Calculations on an In atom (neighbours O at 2.07, 2.10, 2.12, 2.13 and 2.14 Å; nearest metal Ga at 3.30 Å; 3.12 Å from the defect) at an O vacancy with one H 2.2 Å away (charge 0; as H on metal; the missing O was bonded to 3 Ga; the metals nearest to the vacant site are Ga at 1.6 Å, Ga at 1.7 Å, Ga at 2.4 Å, Ga at 3.7 Å and Ga at 3.7 Å) in amorphous 1:4:1 indium-gallium-zinc oxide with LAK on r²SCAN geometries (remark: not checked against measurements; a learned potential made the glass; the isotropic part lacks core polarization; this form is never the stable one in HSE06) yield an isotropic part of the ¹¹⁵In hyperfine tensor of -16.5 MHz, a principal ¹¹⁵In hyperfine coupling constant of least magnitude of -13.8 MHz, an A_mid(¹¹⁵In) (hyperfine principal value of intermediate magnitude) of -17.4 MHz and a ¹¹⁵In hyperfine coupling tensor principal component (largest in magnitude) of -18.2 MHz.

Calculations on the reaction Cu(vtms)* → Cu* + vtms* on Cu(111) (vtms: vinyltrimethylsilane, SiC5H12) with harmonic transition-state theory on optB88-vdW//rev-vdW-DF2 (remark: the same calculation in rev-vdW-DF2 missed its lab check on barriers; DFT didn't follow the whole path) yield a base-10 logarithm of the forward reaction rate constant in s⁻¹ at 200 °C of 4.7, a base-10 logarithm of the forward reaction rate constant in s⁻¹ at 300 °C of 6.2, a base-10 logarithm of the forward reaction rate constant in s⁻¹ at 400 °C of 7.2 and a log10(k_rev/s⁻¹) at 300 °C, per site at unit coverages of 12.7.

With DD-RSH-CAM, we obtain for F in an interstitial position in Al1 As8 Ga7 (space group F-43m) (chemically ordered alloy) (remark: a lower state may be missing; spin-orbit coupling matters here, and is left out; this method missed its lab check) a (+/-) transition level above the valence band of 0.19 eV and a (+/-) transition level below the conduction band of 1.52 eV.

With CCSD(T) with measured sublimation enthalpies and rev-vdW-DF2's formation energy of the solid, we obtain for the gas-to-solid reaction forming one WSi₂(s) from W(CO)₆(g) and 4 SiH₃Cl(g), with 2 SiCl₂(g), 6 CO(g) and 6 H₂(g) as by-products a reaction enthalpy ΔH at T = 298 K of 4.14 eV.

With DFT (r2SCAN), we obtain for an O atom (bonded to 1 In and 3 Zn; 3.50 Å from the defect) at interstitial H (charge -1; as a hydroxyl; nearest metals Zn at 2.3 Å, Zn at 2.4 Å, Zn at 2.5 Å, In at 2.9 Å and Zn at 2.9 Å) in amorphous 5:1:6 indium-gallium-zinc oxide (remark: such values missed their lab check; a learned potential made the glass; it may ionize in a larger cell; metals trap two of the electrons, and in HSE06 such forms are almost never as stable as charge +1; includes a lasting rearrangement of the glass) a C_Q (e²qQ/h) of ¹⁷O of 3.39 MHz and a η_Q of 0.78.

Calculations on a neutral Ge atom on Ga's site in clean GaAs(001)(2×4)-β2 (surface cell area 2.55 nm²) with r²SCAN+rVV10 (remark: includes a rearrangement of the surface) yield a mean length of the Ge atom's bonds to the host (in the second atomic layer (a fourfold site)) of 2.49 Å and a ⟨d(Ge–host)⟩, layer 4 of 2.46 Å.

Calculations on the etch step (*As)2(*AsH)GaCl → the surface without it + GaCl(g) (GaCl leaving; once the site has reacted with 1 HCl) on uncovered GaAs (110) crystal face (1.35 nm² supercell) with r²SCAN+rVV10 (remark: a structure isn't fully relaxed; it's only for a move to another site; the saddle may be that of another motion) yield a μ_⊥(TS) − μ_⊥(initial surface) per cell, positive toward the vacuum of 0.07 e Å.

With optB88-vdW//rev-vdW-DF2, we obtain for the reaction Sc(N(CH3)2)3(g) + SiH3Cl(g) → ScSi(s) + 3 CH3NCH2(g) + 5/2 H2(g) + HCl(g) (remark: this method missed its lab check, putting depositions too far uphill) a ΔE_rxn (electronic) of 3.57 eV, a Δ_rG at 200 °C, p_i = 1 bar for every gas of 0.25 eV, a Δ_rG at 300 °C, p_i = 1 bar for every gas of -0.33 eV and a Δ_rG at 400 °C, p_i = 1 bar for every gas of -0.92 eV.

With DFT (r2SCAN), we obtain for a Ga atom (neighbours O at 1.83, 1.89 and 1.90 Å; H at 1.57 Å; nearest metal Ga at 3.12 Å; 1.57 Å from the defect) at interstitial H (charge -1; as H on metal; nearest metals Ga at 1.6 Å, Ga at 2.2 Å, Ga at 2.6 Å, In at 2.8 Å and Ga at 3.1 Å) in amorphous In-Ga-O with In:Ga = 1:2 (remark: not checked against measurements; a learned potential made the glass; usually not the lowest form at this charge; without the cell's charged background, about 0.2 eV higher per unit of positive charge; with the core hole its sign may differ) an initial-state Ga 1s binding energy relative to the average for gallium in the defect-free film of -0.38 eV and an initial-state Ga 1s core-level shift (CLS) from the same atom's binding energy in the pristine structure of -0.22 eV.

With DFT (PBEsol), we obtain for substitutional Mn on the Sc sublattice at the L12 Al₃Sc Σ11[1-10](113) STGB (1.11 nm² per solute atom) (remark: not checked against measurements) a Rice-Wang strengthening energy per solute atom (positive = strengthening, negative = embrittling), solute in its most stable site on either fracture surface of 0.05 eV.

Calculations on the aqueous reaction Br2 + Si2H6 → SiH3Br + SiH3Br (undissociated solutes at 1 mol L⁻¹ in pure water, no explicit solvent molecules) with r²SCAN-D4/SMD//B3LYP-D4 (remark: checked against only a few measurements) yield a Gibbs free energy change for the reaction at 25 °C of -269.2 kJ mol⁻¹.

Calculations on the band of the rock of CH3 bonded to Si (the highest in wavenumber of 3 such; 3 modes per cell) at the reacting site before the step Cl* + SiMe3* → SiMe3Cl (earlier: SiMe3Cl dissociates at its bond to Cl) on bare Ir(111) (1.0 nm² cell) with r²SCAN+rVV10 (remark: such values missed their lab check in r2SCAN+rVV10) yield a harmonic wave number of the lowest-energy mode in the band of 818 1/cm and an ω_harm (highest mode of the band) of 832 1/cm.

Calculations on the C–Sc complex (C(O)–Sc(Zr)) in baddeleyite (ZrO₂) (charge +1, spin 1, on the O site with 3 Zr at a mean 2.09 Å, about C1 symmetry, nucleus: Zr with 6 O at 2.10 to 2.23 Å and 1 C at 2.37 Å, 2.37 Å from the atom with the most spin) with PBEsol on HSE06 geometries yield a ⁹¹Zr nuclear quadrupole coupling constant (NQCC) of -37.6 MHz and an atomic spin population (Voronoi partitioning) of 0.095 electrons.

Calculations on the P–Ti complex (P(Si)–Ti(Hf)) in zircon-type HfSiO₄ (charge -1, spin 1, about Cs symmetry, nucleus: P with 4 O at 1.51 to 1.56 Å, part of the defect, 3.17 Å from the atom with the most spin) with hybrid DFT (HSE06) (remark: the isotropic part lacks core polarization) yield an isotropic ³¹P hyperfine coupling constant of 2.37 MHz and a ³¹P anisotropic hyperfine coupling constant b (A∥ = a + 2b) of 0.94 MHz.

With HSE06 (relaxed in HSE06), we obtain for O-site vacancy in amorphous quaternary In–Ga–Zn–O, In:Ga:Zn = 5:1:3 (168-atom model no. 2, E_F = E_CBM, chemical potential from ½O₂) (remark: a learned potential made the glass; not checked against measurements) a lowest defect formation energy over all sites, charge state +2 of 1.20 eV.

Calculations on an ordered monolayer of the carboxylic acid C7H6O2 (R-COOH → RCOO* + ½ H2, R = phenyl) on bare Re(0001) (3.81 molecules per nm², 2 per cell) with BEEF-vdW on rev-vdW-DF2 geometries (remark: not checked against measurements; a ring has leant over, and binds through its carbons) yield a ΔE_rxn per molecule (vs uncoated surface + gas, negative if favourable) of -1.16 eV.

With r²SCAN+rVV10 on rev-vdW-DF2 geometries, we obtain for an ordered monolayer of the phosphonic acid C4H11O3P (R-PO(OH)2 → RPO3H* + ½ H2, R = butyl) on bare (100)-oriented ZrN surface (remark: this kind of calculation missed its lab check) an energetically most favorable coverage on a per-molecule basis (out of 3.18, 3.82 and 4.77) of 3.18 molecules/nm².

Calculations on rock-salt ZnO with 4.17% Sn substitution and 4.17% compensating cation vacancies (both per cation site) (relaxed lattice parameters and positions (zero stress), one Zn₄₄Sn₂O₄₈ SQS, no configurational averaging) with r²SCAN+rVV10 yield an average Bader charge of Zn of 1.34 e, an average Bader charge of Sn of 2.52 e and an average Bader charge of O of -1.33 e.

Calculations on a Si vacancy with added 3 H near the interface of Si₂N₂O on Si(001) (Si side of interface 1, d = 3.5 Å) with DFT (r2SCAN) (remark: one site in one model; a broken-symmetry spin state; an unsure charge correction; not checked against measurements) yield a binding energy (positive if bound) relative to 3 separate atoms of interstitial H 8.4 Å into the Si (Fermi level at the VBM of Si) of 6.91 eV and a binding energy (positive if bound) relative to 3 separate atoms of interstitial H 8.4 Å into the Si (Fermi level at mid-gap of Si) of 7.66 eV.

Calculations on Au incorporated on the Si sublattice in Mo3 Si1 (space group Pm-3n) with DFT (r2SCAN) yield a Bader charge on Au of -1.26 e, an Au site moment, m(Au) of 0 Bohr magnetons, a relaxation volume ΔV_rel of 5.5 Å3 and a d_min(Au-Mo) of 2.78 Å.

With DFT (r2SCAN), we obtain for S bound to the Al vacancy in Al3 Nb1 (space group I4/mmm) (most favorable of the nonequivalent Al sites, S surrounded by 4 Nb and 8 Al, counting the cost of creating the vacancy, chemical potentials of S from gaseous S₂ and of Al from its elemental phase) (remark: not checked against measurements) an energy of solution ΔE_sol (ZPE not included) of 1.25 eV and a heat of solution with zero-point correction of 1.26 eV.

With r²SCAN+rVV10, we obtain for a loss peak (mostly the symmetric C-H stretch of CH3 bonded to Si) in the infrared difference spectrum (after less before, reacting groups only, field normal to the surface, 20 cm-1 line width) of the step O-SiMe3* + Si2Cl6 → O-Si(SiCl3)Cl2* + SiMe3Cl (earlier: SiMe3(NMe2) binds at O-H and loses NMe2 as HNMe2; SiCl3 = trichlorosilyl) on α-cristobalite SiO₂(101) with a single-silanol density of 4.9 nm⁻² (1.6 nm² supercell) (remark: such values missed their lab check in r2SCAN+rVV10; the product may have lower forms) a harmonic frequency of 3010 1/cm.

With r²SCAN on r²SCAN+rVV10 geometries, we obtain for a C atom (bonded to H and 3 F) of intact adsorbed CHF3 on distorted cubic TaN(100) without adsorbates (coverage 0.65 × 10¹⁴ cm⁻²) (remark: the thin slab distorts; the surface is metastable, as it has a lower form) a net Bader charge of the carbon atom in the ground state of 1.80 e, a Bader charge on core-ionised C, counting the hole's positive charge of 0.73 e and a Bader electron gain ΔN of the adsorbate in response to core ionization (overestimates the transferred charge) of 0.70.

Calculations on a Ga atom (bonded to 4 O; 3.82 Å from the defect) at interstitial H (charge -1; as H on metal; nearest metals Zn at 1.6 Å, Zn at 1.8 Å, Zn at 2.6 Å, Ga at 2.9 Å and Ga at 3.4 Å) in amorphous 1:3:6 indium-gallium-zinc oxide with HSE06 on r²SCAN geometries (remark: such values missed their lab check; a learned potential made the glass; usually not the lowest form at this charge; includes a lasting rearrangement of the glass) yield a quadrupole interaction constant C_Q of the ⁷¹Ga nucleus of -22.3 MHz.